DFT results

Within HSE06, orthorhombic InAlSe3 (Cmc21, orthorhombic) is found to have a theoretical Eg^dir of 1.95 eV.

Within HSE06, cubic As2Se3 (Ia-3, cubic) is found to have a theoretical Eg^dir of 2.01 eV. Experiment gives As2Se3 (phase not stated) a smallest direct gap of 2.2 eV (single crystal, optical absorption and photoconduction).

Within HSE06, BaLa2Si2O8 (C2/c) is found to have a theoretical Eg^dir of 5.34 eV and a theoretical band gap including spin-orbit coupling of 5.33 eV.

ZrO(SeO3) (P212121) was studied in HSE06, where its theoretical Eg^dir equals 5.49 eV.

Within HSE06, trigonal NaLi2Ga9Sn3P12 (P3m1, trigonal) is found to have a theoretical Eg^dir of 1.46 eV.

Within HSE06, trigonal Al2WSiON4 (P3m1, trigonal) is found to have a theoretical Eg^dir of 3.14 eV.

PbLa2Te4 (I-42d) was studied in HSE06, where its theoretical Eg^dir equals 1.78 eV.

Within HSE06, orthorhombic CaTiO3 is found to have a theoretical Eg^dir of 3.92 eV. In experiments on it, the smallest direct gap is 3.5 eV (orthorhombic perovskite, Gamma-Gamma, approximate).

tetragonal CuNiO2 (I41/amd, tetragonal) was studied in HSEsol, where its theoretical Eg^dir equals 2.57 eV, its theoretical density equals 7.06 g cm⁻³ and its decomposition energy (negative if stable) equals 73 meV atom⁻¹.

Within HSE06, ZrSn2O6 (P42/mnm) is found to have a theoretical Eg^dir of 4.26 eV and a theoretical band gap including spin-orbit coupling of 4.27 eV.

Within r²SCAN+rVV10, triclinic SiSF8 (P1, triclinic) is found to have a theoretical Eg^dir of 5.45 eV.

Within HSE06, rhombohedral GaAl4Sb5 (R3m, rhombohedral) is found to have a theoretical Eg^dir of 1.37 eV and a theoretical band gap including spin-orbit coupling of 1.14 eV. When Al0.8Ga0.2Sb (alloy, F-43m) is measured, the band gap is 1.49 eV (300 K, cast ingot, p-type 8.6e17 to 2.8e18 cm-3, optical).

tetragonal Mg2ZnN2 (I4/mmm, tetragonal) was studied in PBEsol, where its theoretical Eg^dir equals 2.22 eV.

Within HSE06, cubic Mg6PdO8 (Fm-3m, cubic) is found to have a theoretical Eg^dir of 4.13 eV, a theoretical density of 4.23 g cm⁻³ and a decomposition energy (negative if stable) of -15 meV atom⁻¹.

hexagonal Ba3Nb6Si4O26 (P-62m, hexagonal) was studied in HSE06, where its theoretical Eg^dir equals 3.87 eV.

Within HSE06, AcN (P63mc) is found to have a theoretical Eg^dir of 1.56 eV.

orthorhombic Lu2SnS5 (Pmmn, orthorhombic) was studied in r2SCAN, where its theoretical Eg^dir equals 1.93 eV.

monoclinic Al2SnSi2O8 (C2/c, monoclinic) was studied in r2SCAN, where its theoretical Eg^dir equals 4.59 eV.

orthorhombic Li2PtS2 (Immm, orthorhombic) was studied in HSE06, where its theoretical Eg^dir equals 2.61 eV.

trigonal Ra3Ti2SnO9 (P-3m1, trigonal) was studied in HSE06, where its theoretical Eg^dir equals 4.02 eV, its theoretical density equals 8.48 g cm⁻³ and its decomposition energy (negative if stable) equals 25 meV atom⁻¹.

cubic CsRbGeCl6 (F-43m, cubic) was studied in HSE06, where its theoretical Eg^dir equals 3.37 eV and its theoretical band gap including spin-orbit coupling equals 3.35 eV.

Within r²SCAN+U+rVV10, triclinic V2Te2O7F2 (P-1, triclinic) is found to have a theoretical Eg^dir of 2.12 eV.

orthorhombic Sc4SeS5 (Pmmm, orthorhombic) was studied in r²SCAN+rVV10, where its theoretical Eg^dir equals 1.39 eV.

Ba3CeTe7 (Imm2) was studied in HSE06, where its theoretical Eg^dir equals 0.85 eV.